DFT results

orthorhombic C6H5I2N in #19, under biaxial strain of +1% in the (010) plane | PBEsol+D3 | electron band mass: 1.72 m0